Calculated properties

EtSH adsorbed on amorphous SiO2 with 4.1 F per nm², associative (non-dissociative) adsorption at 0.69 nm⁻² by RPBE-D3//r2SCAN+rVV10 (remark: not checked against measurements; one small patch, and a learned potential made the glass; the surface is metastable, as it has a lower form) -> E_ads (negative for stable adsorption) -0.44 eV